DFT results

r2SCAN run on ottemannite Sn2S3 (space group Pnma, No. 62) finished: electronic dielectric permittivity εel (r2SCAN meta-GGA) = 8.61
r2SCAN run on Li6WNiAs4 (space group I222, No. 23) finished: electronic dielectric permittivity εel (r2SCAN meta-GGA) = 11.52
r2SCAN run on TaOBr3 (space group P42/mnm, No. 136) finished: electronic dielectric permittivity εel (r2SCAN meta-GGA) = 4.11
r2SCAN run on BeP2 (space group I41/a) finished: electronic dielectric permittivity εel (r2SCAN meta-GGA) = 9.16
r2SCAN run on BeCo2O4 (space group Fd-3m, No. 227) finished: electronic dielectric permittivity εel (r2SCAN meta-GGA) = 6.44
r2SCAN run on AlSiP (space group P3m1, No. 156) finished: electronic dielectric permittivity εel (r2SCAN meta-GGA) = 8.91
r2SCAN run on Sb2S5 (space group P21, No. 4) finished: electronic dielectric permittivity εel (r2SCAN meta-GGA) = 6.72
r2SCAN run on Lu2O3 (space group R-3c, No. 167) finished: electronic dielectric permittivity εel (r2SCAN meta-GGA) = 3.97; vs experiment: Lu2O3 (Ia-3): electronic permittivity = 4
r2SCAN run on NaLiV2Mo2O12 (space group P-1, No. 2) finished: electronic dielectric permittivity εel (r2SCAN meta-GGA) = 4.19
r2SCAN run on TiSnO4 (space group Cmm2, No. 35) finished: electronic dielectric permittivity εel (r2SCAN meta-GGA) = 5.06
r2SCAN run on ZnTe (space group F-43m) finished: electronic dielectric permittivity εel (r2SCAN meta-GGA) = 7.82; vs experiment: electronic permittivity = 7.3 (cubic, 300 K)
r2SCAN run on GeSi3 (space group R-3m, No. 166) finished: electronic dielectric permittivity εel (r2SCAN meta-GGA) = 12.36